Computed values

| formula | symmetry | case | method | remark | result |
|---|---|---|---|---|---|
| Sn3Si3Ge2 | Cm | - | r2SCAN+SOC | - | volume 26 Å³ per atom |
| Ta₅Mo intermetallic | P3̄m1 | - | HSE06 | - | softest optical mode frequency at q = 0 (negative if unstable) 102.6 cm-1 |
| VNbCSn | P-3m1 | - | HSE06 | doubtful: it includes the strain energy of another functional's geometry | formation energy from the elements -0.5 eV per atom |
| NbRuBi intermetallic | F4̄3m | - | r2SCAN | - | me* 0.32 m_0 |
| indium gallium oxide (InGaO₃) | Cmc2₁ | -0.75% [100] uniaxial strain | MACE-MPA-0+D3(BJ) (machine-learned potential) | - | strain-induced change in total energy 0.404 meV atom⁻¹; applied uniaxial stress (σ > 0 for tension) -1.353 GPa |
| Hg5 Mg1 Se4 Te2 | P3m1 | biaxially strained by +2% in the (0001) plane | LC-ωPBE | - | theoretical direct gap Eg,dir 4.191 eV; strain-induced change in total energy 7.347 meV atom⁻¹; average in-plane stress (σxx + σyy)/2 (tensile > 0) 1.992 GPa |
| VPtAl | F-43m | on the lattice of TaPtAl | EV93 | doubtful: the gap is so narrow that the bands may be crossed or inverted | theoretical direct gap Eg,dir 0.179 eV |
| strontium platinum silicide (SrPt₃Si₂) | P6/mmm | - | r2SCAN | - | mass per unit volume 11.39 g/cm3; average nearest-neighbour interatomic distance 2.627 Å; lattice parameter a 5.760 Å; c 3.699 Å; mean distance between the silicon site and the 6 closest atoms 2.487 Å |